Computed values

## Cd1 Hg3 Se8 Zn4 (space group P3m1, trigonal), under biaxial strain of -1.6% in the (10-10) plane
DFT (PBEsol) results
strain energy per atom: 3.422 meV/atom
avg. in-plane stress (+ = tension): -1.372 GPa

## C5H9NSe3S (space group P1, triclinic)
SCAN results
electron band mass: 1.85 m₀